Computed values

r2SCAN meta-GGA predicts that In3CrS6 (R3) has an E(VB) − E(VB−1) in the spin channel of the valence-band maximum of 0.01 eV. r2SCAN meta-GGA gives ScRuSbO6 (P42nm) an E(VB) − E(VB−1) in the spin channel of the valence-band maximum of 0.00 eV. r2SCAN meta-GGA gives CsNaPuF6 (P-31c) an E(VB) − E(VB−1) in the spin channel of the valence-band maximum of 0.00 eV and an absolute VBM↑–VBM↓ separation of 2.66 eV. r²SCAN+U gives RaLa2Cr2TiO9 (Cmmm) an E(VB) − E(VB−1) in the spin channel of the valence-band maximum of 0.00 eV.